First-principles data

At the hybrid DFT (HSE06) level, Na2AuBi [Cmcm, #63] shows a volume of 27 Å³ per atom. According to SevenNet-l3i5 (machine-learned potential), TaWTi2Si4 [Pmm2] has a lowest optical phonon at the zone centre (negative if imaginary) of 66.49 cm⁻¹. At the DFT (r2SCAN) level, CsZnCdBO3Cl2 [R3, #146] shows an electron effective mass of 0.54 electron masses. According to DFT (r2SCAN), Ti3Mo3Si4 [Amm2] has a volume of 15 Å³ per atom. At the DFT-PBEsol level, Al7P3As4 [R3m, #160] shows a lowest optical phonon at the zone centre (negative if imaginary) of 43.35 cm⁻¹, a mean electronic relative permittivity of 8.963, a mean lattice thermal conductivity at 300 K of 38.09 W/(m K), a lattice thermal conductivity across the c axis at 300 K of 45.01 W/(m K), a lattice thermal conductivity along the c axis at 300 K of 24.27 W/(m K) and a mean lattice thermal conductivity at 300 K with a single isotope of each element of 38.09 W/(m K). At the MACE-MPA-0 (machine-learned potential) level, TiIr [Cmmm] (remark: without LO-TO splitting) shows a highest zone-center phonon of 281 cm⁻¹. According to M11-L, Ti2NbV2Fe [C2/m, #12] (remark: doubtful: the average over energy may be far from the value at the Fermi level itself, and can even change the other way) has a density of states within about 0.2 eV of the Fermi level of 0.794 states/eV per atom. At the PET-OMAD-S (machine-learned potential) level, AuAg2In [P4/mmm] shows an elastic constant C44 of 24.91 GPa and a Poisson's ratio (Hill average) of 0.394. At the PBE0-1/3 level, MgCd2ZnO4 [Pm, #6] shows a volume of 14 Å³ per atom. According to DFT-PBEsol, Ta5MoN6 [Imm2, #44] (remark: without LO-TO splitting) has a highest zone-center phonon of 699 cm⁻¹. At the hybrid DFT (HSE06) level, Ga2In2As3Sb [Fmm2, #42] shows a hole mass (harmonic mean over directions) of 0.068 m_e. At the PET-OMAD-S (machine-learned potential) level, Ba3Ti2S7 [I4/mmm, #139] shows a volume of 23 Å³ per atom.